Within DFT-r2SCAN, the (001) surface of CoNiAl2 (space group P21) (13.7 Å film) is found to have an electronic density of states near the Fermi level (within about 0.2 eV) of 0.637 states/eV per atom.
Within rev-vdW-DF2, trigonal Pb3CSe (space group #156) is found to have an electronic density of states near the Fermi level (within about 0.2 eV) of 0.392 states/eV per atom.
Experiment gives CoNi (Fm-3m) an ordered moment of 1.8 μB (for Co, neutron diffraction). Within DFT-r2SCAN, CoNi (space group P-6m2) is found to have an electronic density of states near the Fermi level (within about 0.2 eV) of 0.918 states/eV per atom, an avg. Fermi velocity v_F of 3.566 10⁵ m/s, a spin polarization around the Fermi energy of -71.95 % and a maximum local spin moment of 1.899 μB.
the delta′-Ti2N(110) surface (film thickness 4.4 Å) was studied in vdW-DF-cx, where its electronic density of states near the Fermi level (within about 0.2 eV) equals 1.318 states/eV per atom.